Relaxed structures from a DFT study of the reaction O-SnCl3* + NH3 → O-SnCl2(NH2)* + HCl (co-reactant's ligand exchange; following O-H* + SnCl4 → O-SnCl3* + HCl; the grafted Sn is bonded to one O of the surface) on α-cristobalite SiO2(101) with 4.9 single silanols per nm²

They can include metastable forms, forms that only their symmetry keeps from distorting, and reference structures, such as a clean host or a free molecule. Many lattices were held, and may come from another functional. Learned potentials proposed many of the starting structures, and made any amorphous part.

A slab (2 Cl, 17 H, 1 N, 64 O, 32 Si and 1 Sn atoms), relaxed in r2SCAN+rVV10 with the first 40 atoms held:
117
Lattice="12.8567 0 0 -2.0524 12.6918 0 0 0 25" pbc="T T F"
H 7.08 2.814 6
H 3.353 5.987 6
H -0.375 9.16 6
H 8.755 12.333 6
H 1.73 0.184 6.474
H 10.859 3.357 6.474
H 7.132 6.53 6.474
H 3.405 9.703 6.474
O 5.86 1.102 7.332
O 2.133 4.275 7.332
O 11.262 7.448 7.332
O 7.535 10.621 7.332
Si 6.589 2.542 7.355
Si 2.862 5.715 7.355
Si -0.866 8.888 7.355
Si 8.264 12.061 7.355
Si 2.254 0.295 7.843
O 9.267 0.518 7.774
Si 11.383 3.467 7.843
O 5.539 3.691 7.774
Si 7.656 6.64 7.843
O 1.812 6.864 7.774
Si 3.929 9.813 7.843
O 10.941 10.037 7.774
O 0 2.816 7.898
O 9.129 5.989 7.898
O 5.402 9.162 7.898
O 1.675 12.335 7.898
Si 5.232 0.017 8.345
O 2.383 1.84 8.29
Si 1.505 3.19 8.345
O 11.512 5.013 8.29
Si 10.634 6.363 8.345
O 7.785 8.186 8.29
Si 6.907 9.536 8.345
O 4.058 11.358 8.29
O 7.806 2.577 8.414
O 4.078 5.75 8.414
O 0.351 8.923 8.414
O 9.481 12.096 8.414
Si 5.379 4.89 8.85
Si 9.107 1.72 8.852
O 10.408 2.677 8.866
O 6.679 5.85 8.866
Si 1.651 8.066 8.854
O 2.954 9.021 8.866
Si 10.78 11.238 8.853
O -0.774 12.193 8.866
O 5.225 0.66 9.827
O 1.524 3.845 9.815
O 10.66 7.012 9.821
O 6.919 10.178 9.826
O 5.195 4.289 10.338
O 10.577 10.659 10.348
O 8.931 1.147 10.355
O 1.464 7.492 10.354
O 0.093 2.163 11.232
O 9.191 5.356 11.226
Si 4.562 0.427 11.28
Si 0.854 3.594 11.255
Si 9.981 6.77 11.259
O 5.446 8.551 11.264
Si 6.25 9.957 11.273
O 1.735 11.695 11.259
O 3.557 1.639 11.643
O -0.181 4.792 11.583
O 8.963 7.98 11.588
O 5.252 11.181 11.607
Si 9.422 1.374 11.884
Si 5.678 4.522 11.866
Si 1.931 7.693 11.893
Si 11.072 10.859 11.88
O 10.888 0.758 12.143
O 7.148 3.913 12.13
O 3.404 7.081 12.146
O -0.318 10.227 12.095
O 9.538 2.942 12.249
O 5.802 6.099 12.185
O 2.053 9.255 12.289
O -1.656 12.424 12.256
O 5.746 0.457 12.385
Si 12.442 1.122 12.377
O 2.017 3.644 12.373
Si 8.691 4.311 12.368
O 11.138 6.785 12.392
Si 4.954 7.458 12.361
O 7.417 9.97 12.396
Si 1.219 10.641 12.387
Si -0.401 5.91 12.739
Si 8.737 9.097 12.741
Si 5.027 12.321 12.736
O 8.364 0.601 12.84
Si 3.334 2.791 12.769
O 4.625 3.767 12.833
O 0.876 6.9 12.832
O 10.015 10.083 12.834
O -0.174 1.81 13.834
O 8.916 4.997 13.83
O 1.453 11.334 13.818
O 5.195 8.062 13.857
H 0.731 1.761 14.18
O 2.939 2.169 14.211
H 9.82 4.947 14.174
O -0.755 5.183 14.152
H 6.118 8.104 14.152
O 8.365 8.372 14.152
O 4.683 11.628 14.179
H -0.359 4.32 14.323
H 8.774 7.52 14.342
H 3.579 1.659 14.731
H 5.378 11.222 14.707
H 4.075 9.207 15.072
Sn 2.348 11.06 15.534
N 3.716 9.649 15.92
Cl 4.883 0.548 16.209
H 3.277 8.923 16.482
Cl 0.563 10.513 16.931

A slab (2 Cl, 17 H, 1 N, 64 O, 32 Si and 1 Sn atoms), relaxed in r2SCAN+rVV10 with the first 40 atoms held:
117
Lattice="12.8567 0 0 -2.0524 12.6918 0 0 0 25" pbc="T T F"
H 7.08 2.814 6
H 3.353 5.987 6
H -0.375 9.16 6
H 8.755 12.333 6
H 1.73 0.184 6.474
H 10.859 3.357 6.474
H 7.132 6.53 6.474
H 3.405 9.703 6.474
O 5.86 1.102 7.332
O 2.133 4.275 7.332
O 11.262 7.448 7.332
O 7.535 10.621 7.332
Si 6.589 2.542 7.355
Si 2.862 5.715 7.355
Si -0.866 8.888 7.355
Si 8.264 12.061 7.355
Si 2.254 0.295 7.843
O 9.267 0.518 7.774
Si 11.383 3.467 7.843
O 5.539 3.691 7.774
Si 7.656 6.64 7.843
O 1.812 6.864 7.774
Si 3.929 9.813 7.843
O 10.941 10.037 7.774
O 0 2.816 7.898
O 9.129 5.989 7.898
O 5.402 9.162 7.898
O 1.675 12.335 7.898
Si 5.232 0.017 8.345
O 2.383 1.84 8.29
Si 1.505 3.19 8.345
O 11.512 5.013 8.29
Si 10.634 6.363 8.345
O 7.785 8.186 8.29
Si 6.907 9.536 8.345
O 4.058 11.358 8.29
O 7.806 2.577 8.414
O 4.078 5.75 8.414
O 0.351 8.923 8.414
O 9.481 12.096 8.414
Si 1.645 8.065 8.846
Si 9.105 1.718 8.858
O 10.408 2.673 8.867
Si 5.379 4.896 8.858
O 6.685 5.846 8.865
O 2.955 9.014 8.869
Si 10.782 11.238 8.852
O -0.773 12.196 8.864
O 5.233 0.651 9.834
O 1.533 3.831 9.821
O 10.648 6.999 9.827
O 6.981 10.162 9.826
O 1.388 7.478 10.328
O 10.604 10.659 10.348
O 8.908 1.148 10.362
O 5.181 4.374 10.377
O 0.07 2.143 11.211
O 9.24 5.299 11.248
O 5.518 8.455 11.184
O 1.749 11.659 11.244
Si 4.578 0.388 11.285
Si 0.852 3.562 11.253
Si 9.995 6.736 11.275
Si 6.309 9.869 11.254
O 5.267 11.075 11.547
O -0.174 4.762 11.587
O 8.962 7.925 11.629
O 3.585 1.596 11.678
Si 1.903 7.652 11.848
Si 9.386 1.328 11.903
Si 5.648 4.57 11.919
Si 11.082 10.863 11.884
O 3.379 7.016 11.989
O 10.868 0.74 12.134
O 7.121 3.958 12.139
O -0.306 10.236 12.127
O 9.457 2.883 12.325
Si 4.884 7.492 12.327
O 2.058 9.208 12.257
O -1.654 12.43 12.262
O 5.769 0.369 12.39
Si 12.419 1.113 12.365
O 2.005 3.578 12.383
Si 8.673 4.295 12.397
O 5.741 6.122 12.379
O 11.166 6.763 12.39
O 7.427 9.881 12.419
Si 1.246 10.604 12.378
Si -0.391 5.875 12.747
Si 5.033 12.188 12.69
O 8.354 0.481 12.838
Si 3.337 2.758 12.789
O 4.609 3.753 12.85
O 0.894 6.861 12.835
Si 8.782 9.054 12.788
O 10.015 10.098 12.819
O 4.989 8.376 13.69
O -0.21 1.823 13.817
O 8.871 5.004 13.85
O 1.544 11.268 13.812
H 4.991 10.373 13.957
O 4.703 11.304 14.065
H 0.676 1.73 14.198
O 2.969 2.142 14.243
H 9.777 5.036 14.19
O -0.731 5.141 14.158
O 8.659 8.376 14.248
H -0.41 4.237 14.276
H 8.444 7.437 14.286
H 4.315 8.399 14.403
H 3.658 1.708 14.765
Sn 2.631 11.181 15.421
N 3.621 9.445 15.844
Cl 5.387 0.666 15.898
H 4.547 9.656 16.213
H 3.106 8.994 16.598
Cl 0.885 10.973 16.97

A slab (2 Cl, 17 H, 1 N, 64 O, 32 Si and 1 Sn atoms), relaxed in r2SCAN+rVV10 with the first 40 atoms held:
117
Lattice="12.8567 0 0 -2.0524 12.6918 0 0 0 25" pbc="T T F"
H 7.08 2.814 6
H 3.353 5.987 6
H -0.375 9.16 6
H 8.755 12.333 6
H 1.73 0.184 6.474
H 10.859 3.357 6.474
H 7.132 6.53 6.474
H 3.405 9.703 6.474
O 5.86 1.102 7.332
O 2.133 4.275 7.332
O 11.262 7.448 7.332
O 7.535 10.621 7.332
Si 6.589 2.542 7.355
Si 2.862 5.715 7.355
Si -0.866 8.888 7.355
Si 8.264 12.061 7.355
Si 2.254 0.294 7.843
O 9.266 0.518 7.774
Si 11.383 3.467 7.843
O 5.539 3.691 7.774
Si 7.656 6.64 7.843
O 1.812 6.864 7.774
Si 3.929 9.813 7.843
O 10.942 10.037 7.774
O 0 2.816 7.898
O 9.129 5.989 7.898
O 5.402 9.162 7.898
O 1.675 12.335 7.898
Si 5.232 0.017 8.345
O 2.383 1.84 8.29
Si 1.505 3.19 8.345
O 11.512 5.013 8.29
Si 10.634 6.363 8.345
O 7.785 8.186 8.29
Si 6.907 9.536 8.345
O 4.058 11.358 8.29
O 7.806 2.577 8.414
O 4.078 5.75 8.414
O 0.351 8.923 8.414
O 9.48 12.096 8.414
Si 9.107 1.719 8.854
O 10.408 2.676 8.867
Si 5.38 4.893 8.851
O 6.681 5.85 8.866
Si 1.652 8.066 8.855
O 2.954 9.023 8.866
Si 10.777 11.238 8.851
O -0.773 12.19 8.869
O 5.233 0.657 9.829
O 1.529 3.825 9.826
O 10.663 7.007 9.822
O 6.928 10.19 9.82
O 5.2 4.309 10.347
O 10.54 10.658 10.338
O 8.928 1.141 10.355
O 1.473 7.494 10.357
O 9.22 5.326 11.228
O 5.475 8.513 11.215
Si 4.571 0.427 11.282
O 0.092 2.146 11.25
Si 0.864 3.572 11.271
Si 9.994 6.75 11.262
Si 6.263 9.926 11.26
O 1.747 11.694 11.265
O 3.569 1.638 11.644
O -0.163 4.778 11.597
O 8.964 7.947 11.598
O 5.237 11.125 11.617
Si 9.415 1.348 11.888
Si 5.682 4.532 11.877
Si 1.945 7.699 11.896
Si 11.059 10.838 11.861
O -0.328 10.194 12.013
O 10.883 0.734 12.143
O 7.152 3.917 12.135
O 3.421 7.098 12.146
O 5.808 6.101 12.235
O 9.526 2.912 12.271
O 2.052 9.263 12.287
O -1.657 12.398 12.257
O 5.76 0.453 12.387
Si 12.437 1.095 12.385
O 2.018 3.611 12.401
Si 8.7 4.294 12.373
O 11.153 6.774 12.391
Si 4.972 7.475 12.364
O 7.426 9.948 12.384
Si 1.19 10.628 12.36
Si -0.382 5.906 12.742
Si 8.741 9.074 12.742
Si 5.021 12.275 12.73
O 8.355 0.562 12.833
Si 3.35 2.775 12.791
O 4.631 3.768 12.835
O 0.893 6.897 12.832
O 10.022 10.056 12.832
O 8.93 4.985 13.833
O 5.229 8.163 13.817
O 1.3 11.319 13.804
O -0.185 1.762 13.852
H 6.143 8.129 14.139
H 0.714 1.696 14.206
O 3.03 2.136 14.236
H 9.841 4.95 14.162
O -0.742 5.192 14.162
O 8.373 8.357 14.159
O 4.678 11.594 14.185
H 8.761 7.491 14.332
H 4.992 10.694 14.348
H -0.312 4.352 14.362
H 3.745 1.67 14.739
H 5.859 0.696 15.494
Sn 2.092 11.478 15.557
N 4.873 0.668 15.736
Cl 3.228 9.556 16.139
H 4.774 0.987 16.697
Cl 0.246 11.556 16.96

A slab (2 Cl, 17 H, 1 N, 64 O, 32 Si and 1 Sn atoms), relaxed in r2SCAN+rVV10 with the first 40 atoms held:
117
Lattice="12.8567 0 0 -2.0524 12.6918 0 0 0 25" pbc="T T F"
H 7.08 2.814 6
H 3.353 5.987 6
H -0.375 9.16 6
H 8.755 12.333 6
H 1.73 0.184 6.474
H 10.859 3.357 6.474
H 7.132 6.53 6.474
H 3.405 9.703 6.474
O 5.86 1.102 7.332
O 2.133 4.275 7.332
O 11.262 7.448 7.332
O 7.535 10.621 7.332
Si 6.589 2.542 7.355
Si 2.862 5.715 7.355
Si -0.866 8.888 7.355
Si 8.264 12.061 7.355
Si 2.254 0.294 7.843
O 9.266 0.518 7.774
Si 11.383 3.467 7.843
O 5.539 3.691 7.774
Si 7.656 6.64 7.843
O 1.812 6.864 7.774
Si 3.929 9.813 7.843
O 10.942 10.037 7.774
O 0 2.816 7.898
O 9.129 5.989 7.898
O 5.402 9.162 7.898
O 1.675 12.335 7.898
Si 5.232 0.017 8.345
O 2.383 1.84 8.29
Si 1.505 3.19 8.345
O 11.512 5.013 8.29
Si 10.634 6.363 8.345
O 7.785 8.186 8.29
Si 6.907 9.536 8.345
O 4.058 11.358 8.29
O 7.806 2.577 8.414
O 4.078 5.75 8.414
O 0.351 8.923 8.414
O 9.48 12.096 8.414
Si 9.11 1.721 8.849
Si 10.773 11.237 8.849
O 10.409 2.679 8.863
Si 5.379 4.891 8.85
O 6.679 5.85 8.866
Si 1.651 8.067 8.853
O 2.955 9.02 8.869
O -0.772 12.184 8.87
O 5.262 0.62 9.847
O 1.54 3.831 9.824
O 10.684 7.016 9.816
O 6.901 10.169 9.832
O 8.945 1.147 10.345
O 5.198 4.29 10.339
O 10.502 10.662 10.333
O 1.454 7.505 10.358
O 0.178 2.077 11.221
O 9.231 5.32 11.184
Si 4.643 0.358 11.314
Si 0.9 3.526 11.268
Si 10.016 6.735 11.25
O 5.5 8.519 11.311
Si 6.286 9.94 11.307
O 1.807 11.626 11.282
O -0.164 4.689 11.627
O 8.988 7.924 11.601
O 3.611 1.555 11.665
O 5.286 11.139 11.701
Si 11.06 10.802 11.842
Si 9.455 1.368 11.867
Si 5.707 4.493 11.864
Si 1.937 7.643 11.896
O -0.323 10.145 11.898
O 10.922 0.731 12.095
O 7.185 3.888 12.093
O 3.422 7.049 12.102
O 9.599 2.936 12.235
O 5.817 6.062 12.224
Si 8.727 4.288 12.336
Si 1.168 10.576 12.331
O -1.634 12.35 12.281
Si 12.474 1.06 12.363
O 2.071 3.574 12.382
O 11.179 6.729 12.376
Si 4.965 7.422 12.376
O 2.019 9.191 12.383
O 7.487 9.939 12.389
O 5.788 0.375 12.451
O 8.395 0.639 12.824
Si 3.391 2.722 12.768
O 4.672 3.709 12.828
Si -0.381 5.837 12.75
O 0.916 6.802 12.827
Si 8.773 9.039 12.757
O 10.072 10.004 12.845
Si 5.11 12.286 12.85
O -0.162 1.761 13.82
O 8.933 5.004 13.789
O 1.21 11.255 13.803
O 5.109 8.001 13.895
H 9.832 4.948 14.149
H 0.736 1.705 14.179
O 3.024 2.089 14.223
O -0.752 5.144 14.178
H 6.01 8.198 14.192
O 8.414 8.303 14.164
H -0.397 4.261 14.341
H 8.705 7.387 14.263
O 5.073 11.721 14.344
H 3.576 1.38 14.568
H 4.443 11.051 14.693
H 3.692 8.983 15.023
N 3.44 9.824 15.548
Sn 1.489 10.314 15.489
Cl -0.099 8.65 15.652
H 3.776 9.711 16.5
Cl 1.138 11.953 17.068
